DFT results

| crystal | case | functional | remark | result |
|---|---|---|---|---|
| amorphous oxide with a metal composition of In:Ga:Zn = 1:4:1 | Ga atom (neighbours O at 1.87, 1.87, 1.91 and 2.01 Å; H at 1.80 Å; nearest metal In at 2.95 Å; 1.8 Å from the defect) at interstitial H (charge -1; as H on metal; nearest metals Ga at 1.8 Å, In at 1.9 Å, Ga at 2.8 Å, Ga at 3.0 Å and Zn at 3.2 Å) | r²SCAN | such values missed their lab check; a learned potential made the glass; usually not the lowest form at this charge | C_Q (e²qQ/h) of ⁷¹Ga 20.9 MHz; EFG asymmetry parameter η 0.10 |
| amorphous Ga₂O₃ | Ga atom (bonded to 4 O; 3.53 Å from the defect) at an O vacancy (charge +2; the missing O was bonded to 3 Ga; nearest metals Ga at 1.6 Å, Ga at 2.1 Å, Ga at 2.2 Å, Ga at 3.1 Å and Ga at 3.3 Å) | HSE06 on r2SCAN geometries | such values missed their lab check; a learned potential made the glass; includes a lasting rearrangement of the glass | C_Q (e²qQ/h) of ⁷¹Ga -8.1 MHz |
| amorphous oxide of In and Ga in the atomic ratio 1:5 | Ga atom (bonded to 4 O at 1.84 to 1.88 Å) (the lower in coupling of 2 such), no defects, quench #6 | LAK on r2SCAN geometries | such values missed their lab check; a learned potential made the glass | C_Q (e²qQ/h) of ⁷¹Ga 9.4 MHz |
| amorphous oxide of In and Ga in the atomic ratio 2:1 | Ga atom (with a share of the trapped electrons; neighbours O at 1.88, 1.92 and 1.96 Å; nearest metal In at 2.77 Å; 1.6 Å from the defect) at an O vacancy (charge 0; the missing O was bonded to 2 In and 1 Ga; nearest metals Ga at 1.6 Å, In at 2.0 Å, In at 2.6 Å, In at 3.1 Å and In at 3.4 Å) | LAK on r2SCAN geometries | such values missed their lab check; a learned potential made the glass | C_Q (e²qQ/h) of ⁷¹Ga -17.2 MHz; EFG asymmetry parameter η 0.67 |
| amorphous In-Ga oxide (In:Ga = 1:1) | Ga atom (bonded to 4 O; 2.85 Å from the defect) at an O vacancy with one H 2.5 Å away (charge -1; as H on metal; the missing O was bonded to 3 In; the metals nearest to the vacant site are In at 1.6 Å, In at 1.9 Å, In at 2.2 Å, Ga at 3.2 Å and In at 3.5 Å) | LAK on r2SCAN geometries | such values missed their lab check; a learned potential made the glass; metals trap two of the electrons, and in HSE06 such forms are almost never as stable as charge +1; the sign means little, as η is near 1 | C_Q (e²qQ/h) of ⁷¹Ga -20.0 MHz |
| amorphous oxide with a metal composition of In:Ga:Zn = 2:3:1 | Ga atom (bonded to 4 O; to 5 O without the defect; 3.51 Å from the defect) at interstitial H (charge -1; as H on metal; nearest metals Zn at 1.6 Å, Ga at 1.7 Å, Ga at 3.2 Å, Ga at 3.5 Å and Zn at 3.6 Å) | LAK on r2SCAN geometries | such values missed their lab check; a learned potential made the glass; usually not the lowest form at this charge | C_Q (e²qQ/h) of ⁷¹Ga -30.3 MHz |
| amorphous oxide of In and Ga in the atomic ratio 1:2 | Ga atom (bonded to 5 O at 1.90 to 2.18 Å) (the lower in coupling of 2 such), no defects, quench #4 | LAK on r2SCAN geometries | such values missed their lab check; a learned potential made the glass | C_Q (e²qQ/h) of ⁷¹Ga -11.3 MHz |
| amorphous Ga-Zn oxide (Ga:Zn = 5:1) | Ga atom (bonded to 5 O; 2.56 Å from the defect) at interstitial H (charge -1; as a hydroxyl; nearest metals Ga at 2.3 Å, Ga at 2.5 Å, Ga at 2.6 Å, Zn at 2.7 Å and Ga at 2.9 Å) | r²SCAN | such values missed their lab check; a learned potential made the glass; metals trap two of the electrons | C_Q (e²qQ/h) of ⁷¹Ga -13.3 MHz; EFG asymmetry parameter η 0.53 |